First-principles data

When intermediate 2 of the aqueous Si(OH)2F-OSi(OH)3 + H3PO4 reaction (Si-O bond breaking, cluster model of SiO2) (4 further explicit waters, etchant at 1 mol/L, associative path; at this point: adduct) is calculated with ωB97M-V/SMD//B3LYP-D4, the Si(central)–O(leaving) Wiberg index is 0.29, the IAO charge on the central Si atom is 1.95 e and the IAO charge on the leaving O is -0.87 e.
When the first transition state in the aqueous cleavage of the Si-O bond of Si(OH)3-OH by acid hydrolysis with H3O⁺ (no further explicit waters, etchant at 1 mol/L, associative path; at this point: Si-O forms) is calculated with ωB97M-V/SMD//B3LYP-D4, the Si(central)–O(leaving) Wiberg index is 0.49, the IAO charge on the central Si atom is 1.99 e, the IAO charge on the leaving O is -0.66 e and the Wiberg bond index (WBI) for the incipient Si–O bond is 0.05.
We ran ωB97M-V/SMD//B3LYP-D4 on the first transition state in the aqueous cleavage of the Si-O bond of Si(OH)3-OH by water (helped by HF) (3 further explicit waters, etchant at 1 mol/L, associative path; at this point: Si-O forms) and found that its Si(central)–O(leaving) Wiberg index is 0.64, its IAO charge on the central Si atom is 1.91 e, its IAO charge on the leaving O is -0.89 e and its Wiberg bond index (WBI) for the incipient Si–O bond is 0.23.
We ran ωB97M-V/SMD//B3LYP-D4 on the fourth intermediate in the aqueous cleavage of the Si-O bond of SiF3-OHf(OH)3 (a cluster model of a silicate of Hf) by water (helped by H3PO4) (3 further explicit waters, etchant at 1 mol/L, associative path; at this point: adduct) and found that its Si(central)–O(leaving) Wiberg index is 0.42, its IAO charge on the central Si atom is 1.94 e and its IAO charge on the leaving O is -0.79 e.
We ran ωB97M-V/SMD//B3LYP-D4 on the first transition state for cleavage of the Si–O bond in the SiO2 cluster model Si(OH)2F-OSiH3 by OH⁻ in aqueous solution (6 further explicit waters, etchant at 1 mol/L, associative path; at this point: Si-O forms) and found that its Si(central)–O(leaving) Wiberg index is 0.67, its IAO charge on the central Si atom is 1.89 e, its IAO charge on the leaving O is -1.03 e and its Wiberg bond index (WBI) for the incipient Si–O bond is 0.24.
When the second transition state in the aqueous cleavage of the Si-O bond of Si(OH)2-O in the ring Si(OH)2O(SiH2O) (a cluster model of strained SiO2) by water (helped by NH3) (3 further explicit waters, etchant at 1 mol/L, associative path; at this point: Si-O breaks) is calculated with ωB97M-V/SMD//B3LYP-D4, the Si(central)–O(leaving) Wiberg index is 0.33, the IAO charge on the central Si atom is 1.86 e and the IAO charge on the leaving O is -1.05 e.
When the transition state in the aqueous cleavage of the Si-O bond of SiH(CH3)2-OSiH3 (a cluster model of a silylated oxide or low-k film) by HF with H3O⁺ (3 further explicit waters, etchant at 1 mol/L, its parts already together, direct path with no adduct; at this point: Si-F forms, Si-O breaks and 2 H transfers) is calculated with ωB97M-V/SMD//B3LYP-D4, the Si(central)–O(leaving) Wiberg index is 0.47, the IAO charge on the central Si atom is 1.37 e, the IAO charge on the leaving O is -0.95 e and the Wiberg bond index (WBI) for the incipient Si–F bond is 0.28.
We ran ωB97M-V/SMD//B3LYP-D4 on the second transition state in the aqueous cleavage of the Si-O bond of Si(OH)3-OH by water (helped by HF) (3 further explicit waters, etchant at 1 mol/L, associative path; at this point: H transfer) and found that its Si(central)–O(leaving) Wiberg index is 0.67, its IAO charge on the central Si atom is 1.88 e and its IAO charge on the leaving O is -0.88 e.